Computed values

| compound | space group | theory | result |
|---|---|---|---|
| Al1 Mg3 | Pm-3m | DFT-r2SCAN | interband part of Im ε(ω) at a photon energy of 0.5 eV 94; interband part of Im ε(ω) at a photon energy of 0.75 eV 33; interband part of Im ε(ω) at a photon energy of 1 eV 69; interband part of Im ε(ω) at a photon energy of 1.25 eV 62; interband part of Im ε(ω) at a photon energy of 1.5 eV 24; interband part of Im ε(ω) at a photon energy of 2 eV 18 |
| Nb1 Ta1 Zn1 | Cmme | DFT-r2SCAN | interband part of Im ε(ω) at a photon energy of 0.5 eV 100; interband part of Im ε(ω) at a photon energy of 0.75 eV 80; interband part of Im ε(ω) at a photon energy of 1 eV 51; interband part of Im ε(ω) at a photon energy of 1.25 eV 30; interband part of Im ε(ω) at a photon energy of 1.5 eV 24; interband part of Im ε(ω) at a photon energy of 2 eV 23 |
| Cu4 P10 Si1 | R3m | DFT-r2SCAN | interband part of Im ε(ω) at a photon energy of 3 eV 15; interband part of Im ε(ω) at a photon energy of 5 eV 14 |
| Al1 Pd1 Rh1 | I4mm | DFT-r2SCAN | interband part of Im ε(ω) at a photon energy of 0.5 eV 32; interband part of Im ε(ω) at a photon energy of 0.75 eV 30; interband part of Im ε(ω) at a photon energy of 1 eV 29; interband part of Im ε(ω) at a photon energy of 1.25 eV 28; interband part of Im ε(ω) at a photon energy of 1.5 eV 23; interband part of Im ε(ω) at a photon energy of 2 eV 18 |
| HfPt2Ag | P4/mmm | DFT-r2SCAN | interband part of Im ε(ω) at a photon energy of 0.5 eV 3.7; interband part of Im ε(ω) at a photon energy of 0.75 eV 5.8; interband part of Im ε(ω) at a photon energy of 1 eV 10; interband part of Im ε(ω) at a photon energy of 1.25 eV 11; interband part of Im ε(ω) at a photon energy of 1.5 eV 15; interband part of Im ε(ω) at a photon energy of 2 eV 18 |
| Ir2PdSn4 | R-3m | DFT-r2SCAN | interband part of Im ε(ω) at a photon energy of 0.5 eV 53; interband part of Im ε(ω) at a photon energy of 0.75 eV 41; interband part of Im ε(ω) at a photon energy of 1 eV 24; interband part of Im ε(ω) at a photon energy of 1.25 eV 18; interband part of Im ε(ω) at a photon energy of 1.5 eV 14; interband part of Im ε(ω) at a photon energy of 2 eV 14 |
| Ag1 Ge2 Sb1 Te4 | Fmm2 | r2SCAN+rVV10 | interband part of Im ε(ω) at a photon energy of 0.5 eV 15; interband part of Im ε(ω) at a photon energy of 0.75 eV 24; interband part of Im ε(ω) at a photon energy of 1 eV 25; interband part of Im ε(ω) at a photon energy of 1.25 eV 42; interband part of Im ε(ω) at a photon energy of 1.5 eV 66; interband part of Im ε(ω) at a photon energy of 2 eV 48 |
| Ca2 Pd3 Sb1 | R-3m | DFT-r2SCAN | interband part of Im ε(ω) at a photon energy of 3 eV 6.2; interband part of Im ε(ω) at a photon energy of 5 eV 6.4 |
| Ga1 Ni6 Zr2 | P-3m1 | DFT-r2SCAN | interband part of Im ε(ω) at a photon energy of 3 eV 15; interband part of Im ε(ω) at a photon energy of 5 eV 8.2 |
| N2 Ti1 V1 | P4/mmm | DFT-r2SCAN | interband part of Im ε(ω) at a photon energy of 3 eV 5.7; interband part of Im ε(ω) at a photon energy of 5 eV 8.3 |
| Mo1 Sb2 V5 | P-4m2 | DFT-r2SCAN | interband part of Im ε(ω) at a photon energy of 0.5 eV 64; interband part of Im ε(ω) at a photon energy of 0.75 eV 44; interband part of Im ε(ω) at a photon energy of 1 eV 39; interband part of Im ε(ω) at a photon energy of 1.25 eV 44; interband part of Im ε(ω) at a photon energy of 1.5 eV 43; interband part of Im ε(ω) at a photon energy of 2 eV 36 |
| ScMgZr6 | Amm2 | DFT-r2SCAN | interband part of Im ε(ω) at a photon energy of 3 eV 15; interband part of Im ε(ω) at a photon energy of 5 eV 6.2 |